Computed values

the insertion of CF2 into H3C-SiH3 by CCSD(T) at the basis limit → ΔE‡ for insertion 95.54 kJ/mol, reaction energy ΔE -206.84 kJ/mol, attacker singlet/triplet gap 242.27 kJ/mol
insertion CCl(NH2) + H3Si–SiH3 → H3Si–CCl(NH2)–SiH3 by CCSD(T) at the basis limit → ΔE‡ for insertion 40.31 kJ/mol, reaction energy ΔE -199.98 kJ/mol, attacker singlet/triplet gap 182.76 kJ/mol
the insertion of SnHF into H3Si-AsH2 by CCSD(T) at the basis limit → ΔE‡ for insertion 77.45 kJ/mol, reaction energy ΔE -81.50 kJ/mol
the insertion of AlH into H3CH2Si-OH by MP2 (PySCF, basis: jun-cc-pV(Q+d)Z) → ΔE‡ for insertion 11.20 kJ/mol
insertion AlBr + H3Si–SnH3 → H3Si–AlBr–SnH3 by CCSD(T) at the basis limit → ΔE‡ for insertion 81.65 kJ/mol, reaction energy ΔE -81.29 kJ/mol
the insertion of Al(CH3) into H3Si-SiH2OH by CCSD(T) at the basis limit → ΔE‡ for insertion 61.61 kJ/mol, reaction energy ΔE -105.94 kJ/mol, attacker singlet/triplet gap 205.22 kJ/mol
insertion CF2 + H3Si–OCH3 → H3Si–CF2–OCH3 by CCSD(T) at the basis limit → ΔE‡ for insertion 31.48 kJ/mol, reaction energy ΔE -135.21 kJ/mol
insertion SiH2 + H3C–GeH3 → H3C–SiH2–GeH3 by CCSD(T) at the basis limit → ΔE‡ for insertion 58.55 kJ/mol, reaction energy ΔE -250.65 kJ/mol, attacker singlet/triplet gap 92.14 kJ/mol